Calculated properties

PBEsol+D3(BJ) run on Al4InAs3Sb2 (#8) finished: electron band mass = 0.36 m0